Task: estimate the r2SCAN+U+rVV10 result for CrH2Cl6 (No. 15).
Answer: EFG tensor eigenvalue V_zz for Cr -5.26 ×10²¹ V/m², electric field gradient asymmetry η at the chromium nucleus 0.34, magnitude of the Cr quadrupole coupling constant 19.1 MHz, highest-frequency Cr NQR line 9.73 MHz, EFG tensor eigenvalue V_zz for H 2.22 ×10²¹ V/m² and electric field gradient asymmetry η at the hydrogen nucleus 0.02

Q: What does r2SCAN+rVV10 give for Rb2AgBiCl6 (No. 87)?
A: The EFG tensor eigenvalue V_zz for Rb is -2.98 ×10²¹ V/m², the electric field gradient asymmetry η at the rubidium nucleus is 0.00, the magnitude of the Rb quadrupole coupling constant is 9.61 MHz, the highest-frequency Rb NQR line is 4.80 MHz, the EFG tensor eigenvalue V_zz for Ag is 3.17 ×10²¹ V/m² and the electric field gradient asymmetry η at the silver nucleus is 0.00.